Computed values

[r²SCAN+rVV10] Hf-doped wurtzite Al0.75Sc0.25N with Hf on 12.5% of cation sites and charge-compensating vacancies on 4.17% of cation sites, relaxed lattice parameters and positions (zero stress), one Al28Sc12Hf6N48 SQS, no configurational averaging (remark: not checked against measurements): unit-cell parameter a = 3.331 angstrom, unit-cell edge c = 4.833 angstrom
[DFT (LDA)] rutile-type TiO2, (111) film at +3% biaxial strain, space group Cc, the ideal rutile cell's axes a ≤ b (remark: not checked against measurements): cell parameter a = 4.648 angstrom, b = 4.648 angstrom, cell parameter along the c axis = 2.917 angstrom, volume per formula unit = 31.47 Å³, largest absolute difference between a cell angle and 90° = 1.9 °
[DFT (r2SCAN)] polar orthorhombic (Pca21) ZrO2 with Sn on 6.25% of the cation sites and uncompensated vacancies on 1.56% of the O sites, stress-free, one quasi-random Zr30Sn2O63 cell (remark: not checked against measurements): unit-cell parameter a = 5.302 angstrom, lattice parameter b = 5.063 angstrom, unit-cell edge c = 5.108 angstrom
[DFT (r2SCAN)] AlN, layered hexagonal, buckling suppressed by constraint, Sc dopant on 16.7% of cation sites, in-plane lattice fixed to that of wurtzite (0001) at -3% biaxial strain, one Al40Sc8N48 special quasirandom structure (remark: not checked against measurements): unit-cell parameter a = 3.088 angstrom, unit-cell edge c = 4.654 angstrom
[DFT (r2SCAN)] zinc blende GaN with Sb on 4.17% of the cation sites, stress-free, one quasi-random Ga46Sb2N48 cell (remark: not checked against measurements): unit-cell parameter a = 4.529 angstrom
[DFT (LDA)] perovskite SrHfO3:Ca (4 Ca_Sr per 8 f.u.), stress-free crystal modeled by one SQS with Pm symmetry, pseudocubic lattice constants a ≤ b ≤ c (remark: not checked against measurements): cell parameter a = 3.983 angstrom, b = 3.988 angstrom, cell parameter along the c axis = 4.000 angstrom, volume per formula unit = 63.51 Å³
[DFT (r2SCAN)] lutetium copper arsenide LuCuAs2 in P4/nmm, no. 129: a-axis lattice constant = 3.832 angstrom, unit-cell edge length c = 9.737 angstrom
[DFT-PBEsol] SrTiO3 (perovskite, 8 f.u.) with Sc-for-Ti substitution (×1) and interstitial H (×1), most favorable arrangement found, cell and ions relaxed, space group P1, referred to pseudo-cubic axes a ≤ b ≤ c (remark: not checked against measurements; its symmetry isn't settled): cell parameter a = 3.885 angstrom, b = 3.918 angstrom, cell parameter along the c axis = 3.964 angstrom, volume per formula unit = 60.34 Å³, average cation–anion–cation bond angle between linked octahedra = 168.6 °, largest absolute difference between a cell angle and 90° = 0.2 °
[DFT-PBEsol] wurtzite-type AlN with indium substituted on 4.17% and lanthanum on 4.17% of the cation sites, relaxed lattice parameters and positions (zero stress), one Al44In2La2N48 SQS, no configurational averaging (remark: not checked against measurements): unit-cell parameter a = 3.166 angstrom, unit-cell edge c = 5.065 angstrom
[DFT-PBEsol] polar orthorhombic (Pca21) HfO2 with Gd on 6.25% of the cation sites, Si on 3.12% of the cation sites and compensating vacancies on 1.56% of the O sites, stress-free, one quasi-random Hf29Gd2SiO63 cell (remark: not checked against measurements): unit-cell parameter a = 5.239 angstrom, lattice parameter b = 5.041 angstrom, unit-cell edge c = 5.070 angstrom
[DFT-PBEsol] polar orthorhombic (Pca21) HfO2 with Si on 6.25% of the cation sites, stress-free, one quasi-random Hf30Si2O64 cell (remark: not checked against measurements): unit-cell parameter a = 5.265 angstrom, lattice parameter b = 4.988 angstrom, unit-cell edge c = 5.015 angstrom
[DFT-PBEsol] ZB Al0.67Sc0.33N containing 16.7% gadolinium (cation basis), relaxed lattice parameters and positions (zero stress), one Al24Sc16Gd8N48 SQS, no configurational averaging (remark: not checked against measurements): unit-cell parameter a = 4.680 angstrom
[DFT (r2SCAN)] wurtzite-type GaN with zinc substituted on 12.5% and zirconium on 12.5% of the cation sites, relaxed lattice parameters and positions (zero stress), one Ga36Zn6Zr6N48 SQS, no configurational averaging (remark: not checked against measurements): unit-cell parameter a = 3.255 angstrom, unit-cell edge c = 5.211 angstrom
[DFT (LDA)] Ca-doped zincblende AlN (18.8% cation substitution) with charge-compensating vacancies on 6.25% of the N sites, relaxed lattice parameters and positions (zero stress), one Al39Ca9N45 SQS, no configurational averaging (remark: not checked against measurements): unit-cell parameter a = 4.499 angstrom
[r²SCAN+rVV10] polar orthorhombic (Pca21) HfO2 with Ti on 6.25% of the cation sites, (111) film at -3% biaxial strain, one quasi-random Hf30Ti2O64 cell (remark: not checked against measurements): unit-cell parameter a = 5.151 angstrom, lattice parameter b = 4.945 angstrom, unit-cell edge c = 4.978 angstrom
[DFT (r2SCAN)] wurtzite-type GaN with zinc substituted on 8.33% and zirconium on 8.33% of the cation sites, (0001)-oriented film at -2% biaxial strain, single Ga40Zn4Zr4N48 special quasirandom structure (remark: not checked against measurements): unit-cell parameter a = 3.166 angstrom, unit-cell edge c = 5.271 angstrom
[r²SCAN+rVV10] wurtzite AlN with Mg on 12.5% of the cation sites and Zr on 12.5% of the cation sites, with the dopants filling whole columns along c, stress-free, Al36Mg6Zr6N48 cell (remark: not checked against measurements): unit-cell parameter a = 3.210 angstrom, unit-cell edge c = 5.003 angstrom
[DFT-PBEsol] polar orthorhombic (Pca21) ZrO2, (111) film at -3% biaxial strain (remark: not checked against measurements): unit-cell parameter a = 5.187 angstrom, lattice parameter b = 5.001 angstrom, unit-cell edge c = 5.024 angstrom
[DFT-PBEsol] wurtzite-type ZnO with lithium substituted on 8.33% and scandium on 8.33% of the cation sites, relaxed lattice parameters and positions (zero stress), one Zn40Li4Sc4O48 SQS, no configurational averaging (remark: not checked against measurements): unit-cell parameter a = 3.255 angstrom, unit-cell edge c = 5.161 angstrom
[r²SCAN+rVV10] perovskite CaTiO3 supercell of 8 formula units with 1 Ti replaced by Mg and 1 O removed, most favorable arrangement found, cell and ions relaxed, space group P1, referred to pseudo-cubic axes a ≤ b ≤ c (remark: not checked against measurements): cell parameter a = 3.810 angstrom, b = 3.820 angstrom, cell parameter along the c axis = 3.821 angstrom, volume per formula unit = 55.61 Å³, average cation–anion–cation bond angle between linked octahedra = 154.1 °, largest absolute difference between a cell angle and 90° = 0.9 °
[DFT (LDA)] anatase TiO2 with 4 Sc for Ti and 2 O vacancies in 8 formula units, lowest arrangement found, stress-free, space group C2/m, the ideal anatase cell's axes a ≤ b (remark: not checked against measurements; the anatase cell is partly reconstructed): cell parameter a = 3.521 angstrom, b = 3.899 angstrom, cell parameter along the c axis = 10.396 angstrom, volume per formula unit = 34.65 Å³, largest absolute difference between a cell angle and 90° = 13.5 °
[r²SCAN+rVV10] Sr3Zr2O7 member of the Ruddlesden-Popper homologous series, (001) film at +2% biaxial strain, space group Cmc21, the ideal Ruddlesden-Popper cell's axes a ≤ b (remark: not checked against measurements): cell parameter a = 4.190 angstrom, b = 4.190 angstrom, cell parameter along the c axis = 20.517 angstrom, volume per formula unit = 180.09 Å³, average cation–anion–cation bond angle between linked octahedra = 159.0 °
[DFT (LDA)] wurtzite Al0.75Sc0.25N with Zn on 8.33% of the cation sites and Zr on 8.33% of the cation sites, stress-free, one quasi-random Al28Sc12Zr4Zn4N48 cell (remark: not checked against measurements): unit-cell parameter a = 3.270 angstrom, unit-cell edge c = 4.938 angstrom
[r²SCAN+rVV10] rutile-based superlattice of TiO2 and ZrO2 layered parallel to the (110) plane, period of 1 + 3 cation planes, relaxed to zero stress, space group Pm, axes a ≤ b referred to the ideal rutile cell (remark: not checked against measurements): cell parameter a = 4.804 angstrom, b = 4.804 angstrom, cell parameter along the c axis = 3.210 angstrom, volume per formula unit = 37.03 Å³, largest absolute difference between a cell angle and 90° = 0.7 °